Simulation summary

rhombohedral La₄N₃S (R3̄m, rhombohedral)
functional: DFT (r2SCAN)
interband ε2 at 0.5 eV: 14
interband ε2 at 0.75 eV: 21
interband ε2 at 1 eV: 5.8
interband ε2 at 1.25 eV: 1.8
interband ε2 at 1.5 eV: 0.42
interband ε2 at 2 eV: 0.23